DFT results

* monoclinic GaAl7N8 [No. 8], Ru incorporated on the Al sublattice, chemically ordered alloy, 4b site, 4 N neighbors, mean bond length 1.89 Å: HSE06 zero phonon line (hole capture at charge 0) 2.72 eV, relaxation energy (hole capture at charge 0) 0.73 eV, mean phonon energy (hole capture at charge 0) 81 meV, lower bound on the Huang Rhys factor (hole capture at charge 0) 9.0, classical barrier to nonradiative capture (hole capture at charge 0) 1.36 eV, emission peak if radiative (hole capture at charge 0) 1.99 eV
* HfBe5 [P6/mmm], r2SCAN structure: r2SCAN+SOC + Boltzmann transport with a constant relaxation time (remark: the same calculation in r2SCAN missed its lab check on Hall coefficients for a constant mean free path) ordinary weak-field Hall coefficient at 295 K (negative if electron-like) (field along a) 6.51 ×10⁻¹⁰ m³/C, ordinary weak-field Hall coefficient at 295 K (negative if electron-like) (field along c) 9.84 ×10⁻¹⁰ m³/C, ordinary weak-field Hall coefficient at 295 K (negative if electron-like) (averaged over directions) 7.62 ×10⁻¹⁰ m³/C
* amorphous InGaZnO4 quenched at 270 K/ps, O atom (bonded to 3 Ga; 2.68 Å from the defect) at interstitial H (charge -1; as H on metal; nearest metals Ga at 1.6 Å, Ga at 2.3 Å, In at 2.5 Å, Ga at 3.0 Å and Ga at 3.2 Å): LAK on r2SCAN geometries (remark: such values missed their lab check; a learned potential made the glass; usually not the lowest form at this charge) quadrupole coupling C_Q of ¹⁷O 6.31 MHz
* attack of aqueous HF on Si(GeH3)3–H (molecular model of SiGe) with Si–H bond rupture, 3 additional explicit water molecules, 1 M etchant, associative mechanism: ωB97M-V/C-PCM//B3LYP-D4 (remark: this method missed its lab check) Gibbs energy of the reactant complex relative to the separated reactants (25 °C) 45.2 kJ/mol, Gibbs energy of the intermediate relative to the separated reactants (adduct, 25 °C) 104.1 kJ/mol, Gibbs energy of the second transition state relative to the separated reactants (Si-H breaks and H transfer, 25 °C) 97.0 kJ/mol, Gibbs energy of the product complex relative to the separated reactants (25 °C) -24.7 kJ/mol
* reactant complex (RC) of the oxidative addition PtCl2(CO)2(g) + CH3CH2I(g) → Pt(C2H5)Cl2I(CO)2(g), singlet state: ωB97X-D3(BJ) C-I distance (bond that the reaction breaks) 2.14 Å, C-I Mayer bond order (bond that the reaction breaks) 1.01, Pt-C distance (bond that the reaction forms) 3.82 Å, Pt-C Mayer bond order (bond that the reaction forms) 0.00, Pt-I distance (bond that the reaction forms) 3.51 Å, Pt-I Mayer bond order (bond that the reaction forms) 0.12
* monoclinic HfO2 [P21/c], Ti on Hf's site, in its lowest form at each charge: DD-r2SCAN (remark: the supercell may bias an open shell's anisotropy; not checked against measurements) lowest principal value of the elastic dipole (positive if it expands the crystal) (charge -1, Fermi level at the valence band top) -5.2 eV, middle principal value of the elastic dipole (positive if it expands the crystal) (charge -1, Fermi level at the valence band top) -2.6 eV, highest principal value of the elastic dipole (positive if it expands the crystal) (charge -1, Fermi level at the valence band top) 1.7 eV
* amorphous Si3N4 with 4.3 NH2 and 4.3 NH per nm², reaction N-[C3H7Cl2Si]* + Hf(NMe2)4 → N-Hf(NMe2)3* + [C3H7Cl2Si]NMe2 (Hf(NMe2)4 = tetrakis(dimethylamido)hafnium) at a full inhibitor layer of trichloro(propyl)silane (bound by Si(nPr)Cl3 + H* → SiC3H7Cl2* + HCl; 2.6 per nm²), less one molecule per cell,, 1.16 nm² cell: r2SCAN+rVV10 (remark: not checked against measurements; its edge-sharing tetrahedra may be unusually reactive; one patch of a glass that a learned potential made; the separated products may be too high; the slab has a lower form) reaction energy (from the separated reactants to the separated products) -0.04 eV
* amorphous In-Ga oxide (In:Ga = 3:1), O atom (bonded to 4 In; 2.70 Å from the defect) at an O vacancy holding two H (charge +2; as one H on metal and a hydroxyl; the missing O was bonded to 1 In and 2 Ga; nearest metals In at 1.8 Å, Ga at 1.8 Å, Ga at 2.7 Å, Ga at 2.9 Å and Ga at 3.5 Å): HSE06 on r2SCAN geometries (remark: such values missed their lab check; a learned potential made the glass) quadrupole coupling C_Q of ¹⁷O 1.43 MHz